DFT results

[r2SCAN] Si dangling bond (backed by three N) with added H near the interface of SiO2 on Si3N4 (model 2), z = 5.4 Å into amorphous Si3N4, with z = 0 at interface 1 (remark: one site in one model; shallow levels aren't counted; a lower structure may be missing): stable defect charge from VBM to CBM of amorphous Si3N4 = 0.00 e